DFT-r2SCAN gives YNb3O6 in #8 a formation energy of -2.78 eV/atom.
DFT-r2SCAN predicts that TiMoSi2 in #129 has a formation energy of -0.44 eV/atom.
r2SCAN+rVV10 predicts that Sn2WO4 in #30 has a formation energy of -1.74 eV/atom.
r2SCAN+rVV10 predicts that YGeRuO6 in #149 has a formation energy of -2.21 eV/atom.
r2SCAN+rVV10 gives Cu2Hg2SnO5 in #1 a formation energy of -0.93 eV/atom.
r2SCAN+rVV10 gives Be4SnS4 in #164 a formation energy of -0.87 eV/atom.
r2SCAN+rVV10 predicts that CdAl2GeAs4 in #82 has a formation energy of -0.34 eV/atom.
DFT-r2SCAN predicts that Ag3Cu4O8 in #2 has a formation energy of -0.47 eV/atom.
r2SCAN+rVV10 predicts that Zn3TeSe2O4 in P21 has a formation energy of -1.12 eV/atom.
r2SCAN+rVV10 gives LiCuTe in #216 a formation energy of -0.61 eV/atom.
DFT-r2SCAN gives ordered Zr0.5Ti0.5Mn2 in #216 (spin polarisation off) a formation energy of 0.11 eV/atom.
DFT-r2SCAN predicts that Ge2ClF3 in #19 has a formation energy of -1.85 eV/atom.
DFT-r2SCAN gives SrCaFeNbO6 in #15 a formation energy of -2.84 eV/atom.
DFT-r2SCAN gives Li3Ni2As2Cl in #139 a formation energy of -0.89 eV/atom.
DFT-HSE06 gives YCu3O3 in #13 a formation energy of -1.63 eV/atom.
DFT-r2SCAN predicts that Ga8C in C2/c has a formation energy of 0.05 eV/atom.
DFT-r2SCAN predicts that Ba2Ir2S5 in #166 has a formation energy of -1.01 eV/atom.
r2SCAN+rVV10 predicts that La2Co2S5 in #14 has a formation energy of -1.57 eV/atom.
DFT-r2SCAN predicts that Lu2FeCoC2 in #47 has a formation energy of -0.36 eV/atom.
DFT-r2SCAN gives HfCo2Be in #225 a formation energy of -0.19 eV/atom.
DFT-r2SCAN predicts that Zr2SiN4 in #62 has a formation energy of -1.37 eV/atom.
r2SCAN+U predicts that CaMnO(SeO3) in #2 has a formation energy of -2.01 eV/atom.
r2SCAN+rVV10 predicts that Sc2RuCd in #221 has a formation energy of -0.50 eV/atom.
r2SCAN+rVV10 predicts that LaBiPdS5 in Pc has a formation energy of -1.03 eV/atom.
DFT-r2SCAN predicts that MnMoO4 (manganese molybdate) in #63 has a formation energy of -2.13 eV/atom. Experimentally, MnMoO4 (C2/m) has a formation enthalpy of -284.8 kcal/mol, or -2.058 eV/atom (298 K, solution calorimetry).
DFT-r2SCAN predicts that Cr3Ru4Zn in #229 has a formation energy of 0.13 eV/atom.
DFT-r2SCAN gives SrSb2Te4 in C2/m a formation energy of -0.62 eV/atom.
DFT-r2SCAN gives Ti2MoFe6 in #194 a formation energy of -0.07 eV/atom.
r2SCAN+U gives CuCd2O3 in C2/c a formation energy of -1.11 eV/atom.
DFT-r2SCAN gives Ir2MnSn in #119 a formation energy of -0.14 eV/atom.
DFT-r2SCAN predicts that Cu2Zn3O4 in P1 has a formation energy of -1.14 eV/atom.
DFT-r2SCAN predicts that Ga5Ge2 in #39 (spin polarisation off) has a formation energy of 0.02 eV/atom.